Computed values

Within PBEsol, P substituting for Se (4-fold site) in LaMo6Se8 (R-3) (1 in 16) is found to have a substitution energy E_sub of 0.80 eV.
Pt2GdGe2 (100) (P4/nmm) (8.5 Å slab) was studied in r²SCAN, where its density of states within about 0.2 eV of the Fermi energy equals 0.353 states/eV per atom, its spin polarisation near the Fermi level equals 7.60 % and its maximum site-projected spin moment equals 7.096 μB.
Al2NiY (Cmmm) was studied in MACE-MPA-0 (machine-learned potential), where its lowest q = 0 optical phonon frequency ν_opt (minus sign if imaginary) equals 89.20 cm⁻¹.
Within SevenNet-l3i5 (machine-learned potential), Ag2CaGeSi (100) (I4mm) (6.4 Å slab) is found to have a surface energy σ of 0.78 J m-2.
Within LDA, a neutral Pd vacancy (V_Pd) (9-fold site) in Pd3SrSi (P4/nmm) (40-atom cell, μi = μi(pure element)) (remark: doubtful: it includes the strain energy of another functional's geometry) is found to have a defect formation enthalpy ΔHf of 1.52 eV.
Within LDA, SrLiP (11-20) (P-6m2) (4.2 Å slab) (remark: doubtful: it includes the strain energy of another functional's geometry) is found to have a surface energy σ of 0.66 J m-2.
The (10-10) surface of Y2FeCo3 (P63/mmc) (4.4 Å film) was studied in LDA+SOC, where its density of states within about 0.2 eV of the Fermi energy equals 1.386 states/eV per atom, its maximum site-projected spin moment equals 2.271 μB and its maximum magnitude of the site-projected orbital moment equals 0.114 μB.
Mg2BaGe2 (100) (I4/mmm) (4.6 Å slab) was studied in PBEsol, where its WF equals 2.84 eV.
Within r²SCAN, Ag substituting for Cu in SrNiCuSi (P-6m2) (1 in 8) is found to have a unit-cell parameter a of 4.084 angstrom, a c-axis length of 10.59 angstrom, an avg. dopant–NN distance (6 neighbors) of 2.559 angstrom and a per-atom volume change ΔV/V0 of 1.225 %.
A (100)-cut slab of Co4FeGe (~15 Å thick, indexed on the ordered crystal's axes, outermost Co replaced by Pt) was studied in SOGGA, where its total magnetic moment per atom equals 1.10 μB/atom.
AlCdAsSe (R3m) was studied in PBEsol, where its mean atomic volume equals 25.1 Å3/atom.
A neutral Ca-on-Au antisite defect (Ca_Au) (next to 12 Au) in Au7Ca (Fm-3m) (cell size N_atoms = 32) was studied in optB88-vdW, where its density of states within about 0.4 eV of the Fermi energy equals 0.325 states/eV per atom.
Ga2Ag2MgSr (P-3m1) was studied in PET-OMat-S (machine-learned potential), where its elastic stiffness coefficient c44 equals 20.49 GPa, its Poisson's ratio from the Hill-averaged bulk and shear moduli equals 0.280, its polycrystalline longitudinal elastic wave velocity vl equals 3.700 km/s, its transverse sound velocity vt of the polycrystalline aggregate equals 2.046 km/s and its Debye temperature from elastic constants equals 240.5 K.
A Nb substitutional on vanadium (Nb_V) in CrV2B6 (P6/mmm) (1 in every 12 substituted) was studied in r²SCAN, where its unit-cell parameter a equals 5.168 angstrom, its c-axis length equals 3.061 angstrom, its avg. dopant–NN distance (12 neighbors) equals 2.348 angstrom and its per-atom volume change ΔV/V0 equals 1.312 %.
GaO (Immm) was studied in HSE06, where its calculated electronic band gap equals 3.02 eV.
Within vdW-DF-cx, a Se substitutional on Te (Se_Te) (next to 4 Cd) in Cd4BeTe5 (I-4) (1 in every 20 substituted) (remark: doubtful: it includes the strain energy of another functional's geometry) is found to have a substitution energy E_sub of -0.38 eV.
InMn4Zr (F-43m) was studied in PBEsol+DMFT, where its long-time d-shell moment in the paramagnet (maximum over sites) equals 1.054 μB and its largest equal-time local magnetic moment of any d shell equals 2.286 μB.
Within r²SCAN+rVV10, a sheet of In2ZrI6 (R-3) (1 layer) is found to have an avg. NN distance rNN of 2.974 angstrom, an out-of-plane distance between the outermost atoms of 3.321 angstrom and a unit-cell parameter a of 8.009 angstrom.
An As substitutional on Se (As_Se) in PbSe2 (I4/mcm) (1 in every 16 substituted) was studied in r²SCAN (remark: doubtful), where its substitution energy E_sub equals 0.85 eV.
ZnFe4Ta (F-43m) was studied in OFR2, where its density of states within about 0.4 eV of the Fermi energy equals 0.657 states/eV per atom, its spin polarisation near the Fermi level equals 3.59 % and its maximum site-projected spin moment equals 1.814 μB.
Within r²SCAN, Te substituting for Se in perovskite CuSeO3 (Pnma) (25% Te) is found to have a unit-cell parameter a of 6.059 angstrom, a lattice constant b of 7.246 angstrom, a c-axis length of 5.452 angstrom, an avg. dopant–NN distance (3 neighbors) of 1.897 angstrom and a per-atom volume change ΔV/V0 of 2.129 %.
ZrSHCl (R3m) was studied in PET-OMat-S+D3(BJ) (machine-learned potential), where its formation energy equals -1.52 eV/atom.
Within r²SCAN, Fe2Ir3 (R-3m) is found to have a density of states within about 0.2 eV of the Fermi energy of 0.905 states/eV per atom, a spin polarisation near the Fermi level of -20.13 % and a maximum site-projected spin moment of 3.078 μB.
An In substitutional on Pt (In_Pt) in Al3Pt2 (P-3m1) (In doping level: 8.33%) was studied in r²SCAN, where its density of states within about 0.4 eV of the Fermi energy equals 0.171 states/eV per atom.
F substituting for O in BaVO2H (Pmmm) (1 in 12) was studied in PBEsol (remark: doubtful), where its density of states within about 0.4 eV of the Fermi energy equals 0.397 states/eV per atom, its spin polarisation near the Fermi level equals 40.00 %, its net spin magnetisation per cell equals 8.488 μB and its maximum site-projected spin moment equals 1.548 μB.
Within HSE06, a neutral Cu vacancy (V_Cu) (next to 4 Cu and 8 Rh) in Cu5Rh4 (I4/mmm) (27-atom supercell, Rh-rich conditions) (remark: doubtful: it includes the strain energy of another functional's geometry) is found to have a defect formation enthalpy ΔHf of 1.51 eV.
Sr2Sb2Te (101) (I4/mmm) (16.6 Å slab) was studied in PBEsol, where its calculated electronic band gap equals 0.00 eV.
Within LDA, GeSi5 (010) (P21/m) (d_slab = 5.8 Å, hydrogen termination) is found to have a valence band maximum below the vacuum level of 4.91 eV.
Ir3W (Pmmn) was studied in r²SCAN+SOC, where its density of states within about 0.2 eV of the Fermi energy equals 0.577 states/eV per atom.
Al3InP3As (Pm) was studied in PET-OMat-S (machine-learned potential), where its mean atomic volume equals 22.8 Å3/atom.
AgRuZrSc (110) (P4mm) (9.0 Å slab) was studied in vdW-DF3-opt1, where its calculated electronic band gap equals 0.00 eV.
CeCu2Si2 (I4/mmm) was studied in r²SCAN, where its density of states within about 0.2 eV of the Fermi energy equals 1.041 states/eV per atom.